compound; space group; system; functional; remark; result
beryllium selenide; F-43m; in shear on (111) along [11-2], other stresses relaxed; DFT (r2SCAN); -; "strain normal to the plane (at 21% shear strain) 0.4 %; strain normal to the plane (at 24.5% shear strain) 0.4 %; strain normal to the plane (at 28% shear strain) 0.4 %; strain normal to the plane (at 31.5% shear strain) 0.3 %; strain normal to the plane (at 35% shear strain) 0.2 %; strain normal to the plane (at 38.5% shear strain) 0.2 %"
gaseous CHFI2; -; name: fluorodiiodomethane; binary-encounter-Bethe (BEB) theory on Hartree-Fock orbitals with an ωB97M-V threshold; this method missed its lab check; peak total electron-impact ionization cross section 12.7 Å²
bare (111) surface of cubic bixbyite In2O3; -; "Cl atom (in Cl3Ti; bonded to Ti, and to In of the surface) of reacted TiCl4 (split into Cl3Ti (on In and O) and Cl (on In)), coverage 0.56 per nm²"; r2SCAN ΔSCF on r2SCAN+rVV10 geometries; "its lab check passed, but had no case like this; other products may be lower"; core-level Cl 2p3/2 binding energy (from the vacuum level of the adsorbate-free surface, calibrated to one measured line) 203.84 eV
m-hafnium(IV) oxide; -; N_O–Ta_Hf complex, charge -1, spin 1/2, on the O site with 4 Hf at a mean 2.20 Å, about C1 symmetry, nucleus: O with 2 Hf at 2.01 to 2.14 Å and 1 Ta at 2.05 Å, 2.05 Å from the atom with the most spin; hybrid DFT (HSE06); -; "principal ¹⁷O hyperfine value (smallest in size) -4.53 MHz; principal ¹⁷O hyperfine value (middle in size) 6.88 MHz; principal ¹⁷O hyperfine value (largest in size) 8.62 MHz; core-polarization part of the isotropic ¹⁷O hyperfine coupling 1.50 MHz"